r2SCAN run on CuMoO4 [Cmcm], +2.4% uniaxial strain along [100] finished: net spin moment = 0.17 μB per atom
PBEsol+DMFT run on VCu6In [P4/mmm] (remark: not the ground state) finished: calculated Eg = 0.00 eV
PET-OMat-S (machine-learned potential) run on K4CdAsP [R3m] finished: lowest Γ-point phonon frequency excluding acoustic modes (imaginary reported as negative) = 40.88 1/cm
HSE06 run on thortveitite-type In2Ge2O7 finished: calculated Eg = 3.90 eV [lab value: band gap = 4.43 eV]
PET-MAD-S 1.6 (machine-learned potential) run on Cu2SrSnSe4 [I-42m] finished: ΔEf = -0.77 eV per atom
r2SCAN run on BaVAs2O8 [C2/m] finished: calculated Eg = 0.60 eV
SCAN+rVV10 run on Zn2Sc2S2Se3 [P-3m1] finished: volume = 23.2 A^3/atom
optB88-vdW run on Ba7Bi3O2 [I4/mmm] finished: D(E) averaged from about 0.4 eV below to about 0.4 eV above EF = 0.453 states/eV per atom
MS-PBEl run on TiNb2MoO6 [R3] (remark: doubtful: it includes the strain energy of another functional's geometry) finished: ΔEf = -2.13 eV per atom
r2SCAN run on Ba2FeBiO6 [Fm-3m] (remark: not the ground state; doubtful) finished: average nearest-neighbour interatomic distance = 2.148 Å
SevenNet-l3i5 (machine-learned potential) run on Mg3Y2CuAu [P1] finished: G_Hill = 15.57 GPa, Hill Young's modulus EH = 41.86 GPa, highest phonon frequency at q = 0 for the cell used in the calculation = 237.6 1/cm, configurational energy (Amm2 ordering taken as zero) = -0.618 meV per atom, Poisson's ratio from the Hill-averaged bulk and shear moduli = 0.344, polycrystalline P-wave velocity = 3.572 km/s
r2SCAN+rVV10 run on Co5Al6 [Immm] finished: volume = 12.1 A^3/atom
HSE06 run on Ba4Zn2Al [R-3m] finished: lowest Γ-point phonon frequency excluding acoustic modes (imaginary reported as negative) = 44.07 1/cm
B1WC run on Ga4SnSb2Te [Fmm2], Fmm2 order (remark: doubtful: it includes the strain energy of another functional's geometry) finished: configurational energy (I-42m ordering taken as zero) = 15.73 meV per atom
PBEsol run on CsRbOsCl4Br2 [I-4m2] finished: volume = 29.2 A^3/atom
TPSS run on LaPd2 [Fd-3m] finished: ΔEf = -0.77 eV per atom
r2SCANh run on V2WO8 [P1], P1 order with 75% unlike pairs finished: calculated Eg = 2.41 eV
PBEsol run on Ca2NCl [R-3m], +4.5% shear strain between [1-100] and [11-20] finished: static dielectric constant = 13.7
PET-MAD-S 1.6 (machine-learned potential) run on B7N3As2Sb2 [R3m] (remark: without LO-TO splitting) finished: highest optical phonon frequency at Γ = 1171 1/cm
r2SCAN run on ordered CoSi0.5Ge0.5 [Cm], +0.8% uniaxial strain along [001] finished: volume = 12.2 A^3/atom
HISS run on Fr2AsOF5 [I4mm] finished: conduction-band effective mass = 0.55 m₀
PBEsol run on Mg2GeS4 [Fd-3m] finished: bulk elastic modulus = 76 GPa
r2SCAN run on ordered In0.2Al0.8P0.8Sb0.2 [R3m] finished: volume = 23.1 A^3/atom
MS-PBEl run on Hf3Ge2 [P4/mbm], at 7.5 GPa finished: D(E) averaged from about 0.2 eV below to about 0.2 eV above EF = 0.669 states/eV per atom
r2SCAN run on NbWCo9Cu [R3m] finished: elastic tensor component C13 = 134.0 GPa, elastic tensor component C33 = 391.8 GPa, elastic tensor component C44 = 88.00 GPa, maximum local spin moment = 1.636 μB, Poisson's ratio from the Hill-averaged bulk and shear moduli = 0.320, polycrystalline P-wave velocity = 5.814 km/s
OFR2 run on Sc2Co2Al [Immm] finished: volume = 15.5 A^3/atom
SevenNet-0 (machine-learned potential) run on SrIrPd [Imma] finished: volume = 20.2 A^3/atom
MACE-MPA-0 (machine-learned potential) run on TiAu2Ag6 [C2/m] finished: lowest Γ-point phonon frequency excluding acoustic modes (imaginary reported as negative) = 61.77 1/cm
PBEsol run on LaBiIn2O6 [Pmn2_1], +1% biaxial strain in the (010) plane finished: calculated Eg^dir = 2.781 eV
r2SCAN run on Zr2Au4Ag3 [C2/m] finished: volume = 18.2 A^3/atom
rVV10 run on CH7N7O4 [Pc], +1.5% biaxial strain in the (001) plane, other dimensions held (remark: doubtful) finished: conduction-band effective mass = 6.37 m₀
MACE-MPA-0 (machine-learned potential) run on Ta5Nb5Mn2 [Pmm2], Pmm2 order with 41% unlike pairs finished: configurational energy (Pmmm ordering taken as zero) = 0.750 meV per atom